Task: estimate the HISS result for C9H5N (No. 2).
Answer: calculated band gap 4.19 eV

Task: estimate the DFT-PBEsol result for Zn2HgBe2Se5 (No. 160) (+1.5% strain applied along the [11-20] axis).
Answer: calculated band gap 0.60 eV

Task: estimate the HSE06+D3 result for As2SO2 (C2).
Answer: calculated band gap 3.62 eV

Q: What does WC give for Cs6OSe2 (No. 164) (P = 1.5 GPa)?
A: The calculated band gap is 1.97 eV.

Task: estimate the DFT-HSE06 result for Ir2V (No. 63).
Answer: calculated band gap 0.00 eV

Q: What does DFT-HSE06 give for Pt2PdTa3 (No. 123)?
A: The calculated band gap is 0.00 eV.

Q: What does HISS give for GaAg2Ca3 (No. 123) (-1% biaxial strain parallel to (100))?
A: The calculated band gap is 0.00 eV.

Q: What does TASK give for Cd4ZnS4Se (No. 1) (-1.5% strain applied along the [010] axis)?
A: The calculated band gap is 2.51 eV.